Calculated properties

According to r²SCAN, monoclinic intermetallic La4IrSn2 (space group C2/m) has a 5s-projected electron count per Sn site in the occupied bands of 1.4, an occupied Sn 5s band centre relative to EF of -7.12 eV, a 5p-projected electron count per Sn site in the occupied bands of 2.9 and an occupied Sn 5p band centre relative to EF of -1.77 eV.
At the r2SCAN+rVV10 level, cinnabar-type HgSe (space group P3221) shows a 5d-projected electron count per Hg site in the occupied bands of 9.9, a barycentre of the filled part of the Hg 5d band referenced to the valence band edge Ev of -6.58 eV, a 4p-projected electron count per Se site in the occupied bands of 4.9 and a barycentre of the filled part of the Se 4p band referenced to the valence band edge Ev of -2.39 eV.
According to r²SCAN, tetragonal intermetallic Sc3Pd2Zn (space group P4/mmm) has a 3d-projected electron count per Sc site in the occupied bands of 1.9, an occupied Sc 3d band centre relative to EF of -2.10 eV, a 4d-projected electron count per Pd site in the occupied bands of 9.3, an occupied Pd 4d band centre relative to EF of -3.70 eV, a 3d-projected electron count per Zn site in the occupied bands of 9.9 and an occupied Zn 3d band centre relative to EF of -7.30 eV.
At the r²SCAN level, tetragonal intermetallic SrMgRuGa2 (space group P4/mmm) shows a 4d-projected electron count per Ru site in the occupied bands of 7.8, an occupied Ru 4d band centre relative to EF of -2.66 eV, a 4s-projected electron count per Ga site in the occupied bands of 1.4, an occupied Ga 4s band centre relative to EF of -6.48 eV, a 4p-projected electron count per Ga site in the occupied bands of 2.4 and an occupied Ga 4p band centre relative to EF of -2.59 eV.
At the r²SCAN level, orthorhombic intermetallic Ti2AlSn3 (space group Amm2) shows a 3d-projected electron count per Ti site in the occupied bands of 3.1, an occupied Ti 3d band centre relative to EF of -1.49 eV, a 3p-projected electron count per Al site in the occupied bands of 2.2, an occupied Al 3p band centre relative to EF of -3.91 eV, a 5s-projected electron count per Sn site in the occupied bands of 1.4 and an occupied Sn 5s band centre relative to EF of -7.64 eV.
At the r²SCAN level, MgCu5Zn2 (space group Immm) shows a 3d-projected electron count per Cu site in the occupied bands of 9.8, an occupied Cu 3d band centre relative to EF of -3.08 eV, a 3d-projected electron count per Zn site in the occupied bands of 10 and an occupied Zn 3d band centre relative to EF of -7.72 eV.
According to r²SCAN, rhombohedral BaGeF6 (barium fluorogermanate) (space group R-3m) has a 5p-projected electron count per Ba site in the occupied bands of 6.0, a barycentre of the filled part of the Ba 5p band referenced to the valence band edge Ev of -8.95 eV, a 4s-projected electron count per Ge site in the occupied bands of 0.5, a barycentre of the filled part of the Ge 4s band referenced to the valence band edge Ev of -6.32 eV, a 4p-projected electron count per Ge site in the occupied bands of 0.7 and a barycentre of the filled part of the Ge 4p band referenced to the valence band edge Ev of -3.64 eV.
At the r²SCAN level, trigonal Rb3TlTe2O8 (space group P-3m1) shows a 5s-projected electron count per Te site in the occupied bands of 0.7, a barycentre of the filled part of the Te 5s band referenced to the valence band edge Ev of -8.31 eV, a 5p-projected electron count per Te site in the occupied bands of 1.4, a barycentre of the filled part of the Te 5p band referenced to the valence band edge Ev of -4.27 eV, a 2p-projected electron count per O site in the occupied bands of 5.0 and a barycentre of the filled part of the O 2p band referenced to the valence band edge Ev of -1.99 eV.
According to r²SCAN, monoclinic Ac2UAs2N2 (space group C2/m) has a 5f-projected electron count per U site in the occupied bands of 2.8, a barycentre of the filled part of the U 5f band referenced to the valence band edge Ev of -1.73 eV, a 4s-projected electron count per As site in the occupied bands of 1.5, a barycentre of the filled part of the As 4s band referenced to the valence band edge Ev of -9.37 eV, a 4p-projected electron count per As site in the occupied bands of 3.6 and a barycentre of the filled part of the As 4p band referenced to the valence band edge Ev of -1.30 eV.
According to r2SCAN+rVV10, monoclinic sodium zinc chloride (NaZnCl3) (space group C2/c) has a 3d-projected electron count per Zn site in the occupied bands of 10, a barycentre of the filled part of the Zn 3d band referenced to the valence band edge Ev of -4.85 eV, a 3p-projected electron count per Cl site in the occupied bands of 5.7 and a barycentre of the filled part of the Cl 3p band referenced to the valence band edge Ev of -1.28 eV.
At the r2SCAN+rVV10 level, monoclinic C6H6CuN2O4 (space group C2/c) shows a 3d-projected electron count per Cu site in the occupied bands of 9.3, a barycentre of the filled part of the Cu 3d band referenced to the valence band edge Ev of -2.05 eV, a 2p-projected electron count per C site in the occupied bands of 2.3, a barycentre of the filled part of the C 2p band referenced to the valence band edge Ev of -6.03 eV, a 2p-projected electron count per O site in the occupied bands of 4.8 and a barycentre of the filled part of the O 2p band referenced to the valence band edge Ev of -3.70 eV.
At the r²SCAN level, rhombohedral intermetallic Co3In4 (space group R-3m) shows a 3d-projected electron count per Co site in the occupied bands of 7.9, an occupied Co 3d band centre relative to EF of -1.86 eV, a 5s-projected electron count per In site in the occupied bands of 1.1, an occupied In 5s band centre relative to EF of -6.33 eV, a 5p-projected electron count per In site in the occupied bands of 2.3 and an occupied In 5p band centre relative to EF of -3.75 eV.